InScSiGeO7 in #1 (biaxially strained by -1.2% in the (001) plane) was studied in DFT (PBEsol), where its electron effective mass equals 0.43 m_e.

lead zinc sulfide (PbZn5S6) in #156 was studied in PBEsol+U, where its electron effective mass equals 0.84 m_e.